Simulation summary

Mg3La3Cu3As2P4 in Cm; HSE; mean atomic volume: 21.3 Å³ per atom
YAgW2O8 in C2/m, neutral W vacancy (V_W) (6-fold site), supercell size: 24 atoms, reference: pure elements; optPBE-vdW (remark: doubtful: it includes the strain energy of another functional's geometry); formation enthalpy: 11.87 eV